First-principles data

r2SCAN+U shifted to the HSE06 gap gives Ba4FeRe2O12 (No. 12) an index of refraction for b-polarized light (589 nm) of 1.90, a refractive index n for 589 nm light polarised at 13° to the c axis of 2.05 and a refractive index for 589 nm light polarised at an angle of 33° to the a-axis of 2.49.
r2SCAN shifted to the HSE06 gap gives RaZnO2 (No. 152) a n(E ⊥ c) at 589 nm of 1.98 and a refractive index n_c at 589 nm of 1.99.
r2SCAN+rVV10 shifted to the HSE06 gap predicts that C11H12N2S (No. 2) has a refractive index at 589 nm in a direction 13° from the b axis of 1.63, a refractive index for 589 nm light polarised at an angle of 17° to the a-axis of 1.89 and a refractive index n for 589 nm light polarised at 32° to the c axis of 2.11.
r2SCAN+rVV10 shifted to the HSE06 gap predicts that PbBiInCl6 (No. 163) has a n(E ⊥ c) at 589 nm of 2.16 and a refractive index n_c at 589 nm of 2.14.
r2SCAN+rVV10 shifted to the HSE06 gap gives C10H12N4O2SZn (No. 2) a refractive index at 589 nm in a direction 33° from the b axis of 1.62, a refractive index n for 589 nm light polarised at 20° to the c axis of 1.96 and a refractive index for 589 nm light polarised at an angle of 32° to the a-axis of 2.46.
r2SCAN shifted to the HSE06 gap gives K2CuP2O7 (No. 113) a n(E ⊥ c) at 589 nm of 1.62 and a refractive index n_c at 589 nm of 1.54.
r2SCAN+rVV10 shifted to the HSE06 gap predicts that C16H13BrO4 (No. 2) has a refractive index at 589 nm in a direction 18° from the b axis of 1.71, a refractive index n for 589 nm light polarised at 22° to the c axis of 1.73 and a refractive index for 589 nm light polarised at an angle of 26° to the a-axis of 2.14.
r2SCAN+U shifted to the HSE06 gap predicts that Zn3Ni2Mn4O12 (No. 15) has a refractive index n for 589 nm light polarised at 27° to the c axis of 2.55, an index of refraction for b-polarized light (589 nm) of 2.57 and a refractive index for 589 nm light polarised at an angle of 45° to the a-axis of 2.59.